| Formula | Symmetry | Case | Functional | Remark | Result |
|---|---|---|---|---|---|
| AlN | - | O–Zr defect pair (O_N–Zr_Al), charge-state-specific ground-state geometry | DFT (r2SCAN) | not checked against measurements | relaxation volume in charge state +1 with the Fermi level at the valence band maximum 8.4 Å³; relaxation volume ΔV_rel of the +1 charge state, Fermi energy at the conduction band edge 15.1 Å³; rate of change of the formation energy with equibiaxial tensile strain in (001), charge +1, Fermi level at the top of the valence band -158 meV/%; dE_f/dε for uniaxial stress ∥ [100] (ε > 0 in tension, q = +1, E_F = E_VBM, min. over orientations) -62 meV/%; maximum strain derivative of the defect formation energy over orientations, uniaxial tension along [100], charge state +1, Fermi level at the VBM -45 meV/% |
| InP | - | Pd replacing In, charge-state-specific ground-state geometry | DFT (r2SCAN) | the spin is unsure | defect relaxation volume for q = 0 -12.5 Å³; slope of the defect formation energy versus biaxial strain in the (001) plane (tensile positive) for charge state 0 48 meV/%; dE_f/dε (uniaxial stress ∥ [110], tensile ε > 0, q = 0) 24 meV/% |
| 4H-SiC | - | B–S defect pair (B_Si–S_C), charge-state-specific ground-state geometry | DD-r²SCAN | not checked against measurements | defect relaxation volume for q = 0 3.3 Å³; slope of the defect formation energy versus biaxial strain in the (001) plane (tensile positive) for charge state 0 -58 meV/%; dE_f/dε for uniaxial stress ∥ [100] (ε > 0 in tension, q = 0, min. over orientations) -27 meV/%; rate of change of the formation energy with uniaxial-stress tensile strain along [100], q = 0, highest value over orientations -16 meV/% |
| diamond cubic Si | Fd-3m | Te on Si's site next to interstitial C, in its lowest form at each charge | DD-r²SCAN | - | relaxation volume in charge state +2 with the Fermi level at the valence band maximum 19.4 Å³; relaxation volume ΔV_rel of the +2 charge state, Fermi energy at the conduction band edge 14.0 Å³; minimum dE_f/dε over defect orientations for biaxial tensile strain in the (001) plane, q = +2, E_F at the VBM -269 meV/%; (dE_f/dε_∥)_max over orientations, (001) biaxial strain, tension positive, q = +2, E_F = E_VBM -29 meV/%; dE_f/dε for uniaxial stress ∥ [110] (ε > 0 in tension, q = +2, E_F = E_VBM, min. over orientations) -161 meV/%; maximum strain derivative of the defect formation energy over orientations, uniaxial tension along [110], charge state +2, Fermi level at the VBM 21 meV/% |
| GaAs | - | Ag replacing Ga, charge-state-specific ground-state geometry | DFT (r2SCAN) | - | relaxation volume in charge state -1 with the Fermi level at the valence band maximum 5.5 Å³; relaxation volume ΔV_rel of the -1 charge state, Fermi energy at the conduction band edge -12.2 Å³; rate of change of the formation energy with equibiaxial tensile strain in (001), charge -1, Fermi level at the top of the valence band -29 meV/%; dE_f/dε for uniaxial stress ∥ [110] (ε > 0 in tension, q = -1, E_F = E_VBM, min. over orientations) -38 meV/%; maximum strain derivative of the defect formation energy over orientations, uniaxial tension along [110], charge state -1, Fermi level at the VBM 10 meV/% |
| rutile SnO2 | - | Ta replacing Sn, charge-state-specific ground-state geometry | DD-r²SCAN | not checked against measurements | relaxation volume in charge state +1 with the Fermi level at the valence band maximum -2.0 Å³; relaxation volume ΔV_rel of the +1 charge state, Fermi energy at the conduction band edge 6.6 Å³; rate of change of the formation energy with equibiaxial tensile strain in (001), charge +1, Fermi level at the top of the valence band 31 meV/%; dE^f/dε under [100] uniaxial tension, charge state +1, E_F = E_V 6 meV/% |
| α-quartz GeO2 | P3_121 | Al–Y defect pair (Al_Ge–Y_Ge), charge-state-specific ground-state geometry | HSEsol | the pair may not be bound; not checked against measurements | relaxation volume in charge state -2 with the Fermi level at the valence band maximum 17.8 Å³; relaxation volume ΔV_rel of the -2 charge state, Fermi energy at the conduction band edge 3.6 Å³; rate of change of the formation energy with equibiaxial tensile strain in (001), charge -2, Fermi level at the top of the valence band -82 meV/%; dE_f/dε for uniaxial stress ∥ [100] (ε > 0 in tension, q = -2, E_F = E_VBM, min. over orientations) -47 meV/%; maximum strain derivative of the defect formation energy over orientations, uniaxial tension along [100], charge state -2, Fermi level at the VBM 0 meV/% |
| β-Ga2O3 | - | Fe–Zn defect pair (Fe_Ga–Zn_Ga), charge-state-specific ground-state geometry | hybrid DFT (HSE06) | not checked against measurements | relaxation volume in charge state -1 with the Fermi level at the valence band maximum 4.8 Å³; relaxation volume ΔV_rel of the -1 charge state, Fermi energy at the conduction band edge -2.6 Å³ |
| GaN | - | Cd–Si defect pair (Cd_Ga–Si_Ga), charge-state-specific ground-state geometry | HSEsol | not checked against measurements | relaxation volume in charge state +1 with the Fermi level at the valence band maximum 3.0 Å³; relaxation volume ΔV_rel of the +1 charge state, Fermi energy at the conduction band edge 8.9 Å³; rate of change of the formation energy with equibiaxial tensile strain in (001), charge +1, Fermi level at the top of the valence band -72 meV/%; dE_f/dε for uniaxial stress ∥ [100] (ε > 0 in tension, q = +1, E_F = E_VBM, min. over orientations) -66 meV/%; maximum strain derivative of the defect formation energy over orientations, uniaxial tension along [100], charge state +1, Fermi level at the VBM 9 meV/% |
| BN | F-43m | Mg on B's site next to interstitial H, in its lowest form at each charge | hybrid DFT (HSE06) | not checked against measurements | relaxation volume in charge state +1 with the Fermi level at the valence band maximum 12.2 Å³; relaxation volume ΔV_rel of the +1 charge state, Fermi energy at the conduction band edge 12.7 Å³; minimum dE_f/dε over defect orientations for biaxial tensile strain in the (001) plane, q = +1, E_F at the VBM -502 meV/%; (dE_f/dε_∥)_max over orientations, (001) biaxial strain, tension positive, q = +1, E_F = E_VBM -469 meV/%; dE_f/dε for uniaxial stress ∥ [110] (ε > 0 in tension, q = +1, E_F = E_VBM, min. over orientations) -281 meV/%; maximum strain derivative of the defect formation energy over orientations, uniaxial tension along [110], charge state +1, Fermi level at the VBM -226 meV/% |
| low quartz (SiO2) | - | Al–F defect pair (Al_Si–F_i), charge-state-specific ground-state geometry | hybrid DFT (HSE06) | not checked against measurements | relaxation volume in charge state -1 with the Fermi level at the valence band maximum 42.0 Å³; relaxation volume ΔV_rel of the -1 charge state, Fermi energy at the conduction band edge 25.2 Å³ |
| ZnSe | - | Ti replacing Zn, charge-state-specific ground-state geometry | DD-r²SCAN | not checked against measurements | relaxation volume in charge state +1 with the Fermi level at the valence band maximum 9.7 Å³; relaxation volume ΔV_rel of the +1 charge state, Fermi energy at the conduction band edge 20.9 Å³; minimum dE_f/dε over defect orientations for biaxial tensile strain in the (001) plane, q = +1, E_F at the VBM -40 meV/%; (dE_f/dε_∥)_max over orientations, (001) biaxial strain, tension positive, q = +1, E_F = E_VBM -20 meV/%; dE_f/dε for uniaxial stress ∥ [110] (ε > 0 in tension, q = +1, E_F = E_VBM, min. over orientations) -20 meV/%; maximum strain derivative of the defect formation energy over orientations, uniaxial tension along [110], charge state +1, Fermi level at the VBM -10 meV/% |